formula & case & functional & remark & initial-state O 1s core-level binding energy shift relative to the O average in the defect-free film [eV] & initial-state O 1s core-level shift (CLS) from the same atom's binding energy in the pristine structure [eV] \\
\hline
amorphous indium-gallium oxide (2:1 In:Ga) & O atom (bonded to 2 In and 1 Ga; to 3 In and 1 Ga without the defect; 2.98 Å from the defect) at interstitial H (charge -1; as a hydroxyl; nearest metals In at 2.8 Å, In at 2.8 Å, In at 3.0 Å, In at 3.0 Å and In at 3.2 Å) & r2SCAN & not checked against measurements; a learned potential made the glass; metals trap two of the electrons, and in HSE06 such forms are almost never as stable as charge +1; includes a lasting rearrangement of the glass; without the cell's charged background, about 0.2 eV higher per unit of positive charge; with the core hole its sign may differ & -0.19 & -0.78 \\
amorphous In-Ga-Zn-O (In:Ga:Zn = 1:4:1) & O atom (of a hydroxyl; neighbours Ga at 1.85 Å (which has 4 O), Ga at 2.10 Å (5 O), In at 2.37 Å (5 O); H at 1.014 Å; 1.01 Å from the defect) at interstitial H (charge -1; as a hydroxyl; nearest metals Ga at 2.2 Å, Ga at 2.7 Å, Ga at 2.7 Å, Ga at 2.8 Å and In at 3.0 Å) & r2SCAN & not checked against measurements; a learned potential made the glass; metals trap two of the electrons, and in HSE06 such forms are almost never as stable as charge +1; includes a lasting rearrangement of the glass; without the cell's charged background, about 0.2 eV higher per unit of positive charge; with the core hole its sign may differ & 0.22 & 0.65 \\
amorphous In-Ga-Zn-O (In:Ga:Zn = 2:3:1) & O atom (bonded to 2 Ga and 1 Zn; 3.50 Å from the defect) at interstitial H (charge -1; as a hydroxyl; nearest metals Ga at 2.5 Å, In at 2.7 Å, Ga at 2.9 Å, In at 2.9 Å and Ga at 3.1 Å) & r2SCAN & not checked against measurements; a learned potential made the glass; metals trap two of the electrons, and in HSE06 such forms are almost never as stable as charge +1; without the cell's charged background, about 0.2 eV higher per unit of positive charge; with the core hole its sign may differ & -0.04 & -0.04 \\
amorphous Ga-Zn oxide (Ga:Zn = 5:1) & O atom (bonded to 3 Ga; 3.08 Å from the defect) at an O vacancy (charge +2; the missing O was bonded to 3 Ga; nearest metals Ga at 1.6 Å, Ga at 2.2 Å, Ga at 2.6 Å, Ga at 3.3 Å and Ga at 3.4 Å) & r2SCAN & not checked against measurements; a learned potential made the glass; includes a lasting rearrangement of the glass; without the cell's charged background, about 0.2 eV higher per unit of positive charge; with the core hole its sign may differ & 0.15 & 0.28 \\
amorphous gallium-zinc oxide (2:1 Ga:Zn) & O atom (bonded to 3 Ga; 3.08 Å from the defect) at an O vacancy (charge +2; the missing O was bonded to 3 Ga; nearest metals Ga at 2.0 Å, Ga at 2.5 Å, Ga at 3.1 Å, Ga at 3.5 Å and Ga at 3.5 Å) & r2SCAN & not checked against measurements; a learned potential made the glass; without the cell's charged background, about 0.2 eV higher per unit of positive charge; with the core hole its sign may differ & 0.44 & -0.10 \\
amorphous InGaZnO4 & O atom (neighbours In at 2.08 Å (which has 5 O), In at 2.12 Å (4 O), In at 2.38 Å (4 O); H at 2.25 Å; 2.16 Å from the defect) at an O vacancy with one H 3.5 Å away (charge -1; as H on metal; the missing O was bonded to 3 In and 1 Ga; the metals nearest to the vacant site are In at 1.6 Å, In at 1.8 Å, In at 2.2 Å, Zn at 3.5 Å and Ga at 3.6 Å) & r2SCAN & not checked against measurements; a learned potential made the glass; metals trap two of the electrons, and in HSE06 such forms are almost never as stable as charge +1; without the cell's charged background, about 0.2 eV higher per unit of positive charge; with the core hole its sign may differ & -0.62 & -0.59 \\
amorphous Ga-Zn oxide (Ga:Zn = 1:5) & O atom (bonded to 2 Ga and 1 Zn; 3.03 Å from the defect) at an O vacancy holding two H (charge +2; as one H on metal and a hydroxyl; the missing O was bonded to 1 Ga and 3 Zn; nearest metals Ga at 1.8 Å, Zn at 1.9 Å, Zn at 2.5 Å, Ga at 3.2 Å and Zn at 3.2 Å) & r2SCAN & not checked against measurements; a learned potential made the glass; without the cell's charged background, about 0.2 eV higher per unit of positive charge; with the core hole its sign may differ & 0.42 & 0.29 \\
amorphous indium-zinc oxide (1:2 In:Zn) & O atom (bonded to 3 In and 1 Zn; 3.19 Å from the defect) at interstitial H (charge -1; as a hydroxyl; nearest metals In at 2.5 Å, In at 2.6 Å, In at 2.8 Å, In at 2.9 Å and In at 3.3 Å) & r2SCAN & not checked against measurements; a learned potential made the glass; metals trap two of the electrons, and in HSE06 such forms are almost never as stable as charge +1; includes a lasting rearrangement of the glass; without the cell's charged background, about 0.2 eV higher per unit of positive charge; with the core hole its sign may differ & -0.41 & 0.12 \\
amorphous gallium-zinc oxide (1:2 Ga:Zn) & O atom (bonded to 3 Zn; 3.93 Å from the defect) at interstitial H (charge -1; as a hydroxyl; nearest metals Zn at 2.3 Å, Zn at 2.4 Å, Zn at 2.4 Å, Zn at 2.7 Å and Ga at 2.9 Å) & r2SCAN & not checked against measurements; a learned potential made the glass; it may ionize in a larger cell; metals trap two of the electrons, and in HSE06 such forms are almost never as stable as charge +1; includes a lasting rearrangement of the glass; without the cell's charged background, about 0.2 eV higher per unit of positive charge; with the core hole its sign may differ & -0.22 & 0.37 \\
amorphous indium-gallium oxide (1:5 In:Ga) & O atom (bonded to 1 In and 2 Ga; 2.58 Å from the defect) at an O vacancy holding one H (charge +1; as H on metal; the missing O was bonded to 1 In and 2 Ga; nearest metals Ga at 1.8 Å, In at 2.3 Å, Ga at 3.0 Å, Ga at 3.6 Å and Ga at 3.7 Å) & r2SCAN & not checked against measurements; a learned potential made the glass; includes a lasting rearrangement of the glass; without the cell's charged background, about 0.2 eV higher per unit of positive charge; with the core hole its sign may differ & -0.68 & -0.59 \\
amorphous In-Ga-Zn-O (In:Ga:Zn = 2:1:3) & O atom (bonded to 1 In and 2 Zn; 3.87 Å from the defect) at an O vacancy holding one H (charge +1; as H on metal; the missing O was bonded to 3 In; nearest metals In at 2.1 Å, In at 2.2 Å, In at 2.6 Å, Ga at 2.7 Å and Ga at 3.2 Å) & r2SCAN & not checked against measurements; a learned potential made the glass; without the cell's charged background, about 0.2 eV higher per unit of positive charge; with the core hole its sign may differ & -0.02 & 0.06 \\
amorphous In-Ga-Zn oxide (In:Ga:Zn = 3:2:1) & O atom (neighbours Ga at 1.85 Å (which has 5 O), In at 2.09 Å (5 O), In at 2.12 Å (4 O); 2.53 Å from the defect) at an O vacancy holding one H (charge +1; as H on metal; the missing O was bonded to 2 In, 1 Ga and 1 Zn; nearest metals In at 2.0 Å, In at 2.1 Å, Ga at 2.7 Å, Zn at 2.9 Å and Zn at 3.0 Å) & r2SCAN & not checked against measurements; a learned potential made the glass; without the cell's charged background, about 0.2 eV higher per unit of positive charge; with the core hole its sign may differ & -0.19 & -0.49 \\
amorphous In-Ga oxide (In:Ga = 1:1) & O atom (bonded to 1 In and 2 Ga; 3.47 Å from the defect) at interstitial H (charge -1; as a hydroxyl; nearest metals Ga at 2.4 Å, In at 2.5 Å, In at 2.6 Å, Ga at 2.6 Å and Ga at 2.8 Å) & r2SCAN & not checked against measurements; a learned potential made the glass; it may ionize in a larger cell; metals trap two of the electrons, and in HSE06 such forms are almost never as stable as charge +1; includes a lasting rearrangement of the glass; without the cell's charged background, about 0.2 eV higher per unit of positive charge; with the core hole its sign may differ & 0.06 & -0.15 \\
amorphous gallium-zinc oxide (1:1 Ga:Zn) & O atom (bonded to 2 Ga and 1 Zn; to 2 Ga and 2 Zn without the defect; 3.47 Å from the defect) at interstitial H (charge +1; as a hydroxyl; nearest metals Ga at 2.4 Å, Zn at 2.6 Å, Zn at 2.9 Å, Ga at 3.2 Å and Zn at 3.2 Å) & r2SCAN & not checked against measurements; a learned potential made the glass; includes a lasting rearrangement of the glass; without the cell's charged background, about 0.2 eV higher per unit of positive charge; with the core hole its sign may differ & -0.14 & -0.74 \\
amorphous In-Ga-Zn-O (In:Ga:Zn = 1:2:1) & O atom (bonded to 2 In, 1 Ga and 1 Zn; 2.99 Å from the defect) at an O vacancy with two H 2.2 and 4.7 Å away (charge +2; as one H on metal and a hydroxyl; the missing O was bonded to 2 In, 1 Ga and 1 Zn; the metals nearest to the vacant site are Zn at 2.0 Å, Ga at 2.1 Å, In at 2.5 Å, In at 2.9 Å and Ga at 3.2 Å) & r2SCAN & not checked against measurements; a learned potential made the glass; without the cell's charged background, about 0.2 eV higher per unit of positive charge; with the core hole its sign may differ & -0.08 & -0.16 \\
amorphous In-Zn oxide (In:Zn = 5:1) & O atom (bonded to 3 In and 1 Zn; 3.71 Å from the defect) at interstitial H (charge -1; as H on metal; nearest metals In at 1.9 Å, In at 2.0 Å, In at 2.8 Å, Zn at 3.0 Å and In at 3.2 Å) & r2SCAN & not checked against measurements; a learned potential made the glass; usually not the lowest form at this charge; includes a lasting rearrangement of the glass; without the cell's charged background, about 0.2 eV higher per unit of positive charge; with the core hole its sign may differ & -0.25 & 0.00 \\
amorphous In-Ga-Zn-O (In:Ga:Zn = 10:1:1) & O atom (bonded to 2 In and 1 Ga; to 3 In and 1 Ga without the defect; 3.09 Å from the defect) at interstitial H (charge -1; as a hydroxyl; nearest metals Ga at 2.7 Å, Zn at 2.7 Å, In at 2.8 Å, In at 3.0 Å and In at 3.2 Å) & r2SCAN & not checked against measurements; a learned potential made the glass; it may ionize in a larger cell; metals trap two of the electrons, and in HSE06 such forms are almost never as stable as charge +1; includes a lasting rearrangement of the glass; without the cell's charged background, about 0.2 eV higher per unit of positive charge; with the core hole its sign may differ & -0.22 & -0.16 \\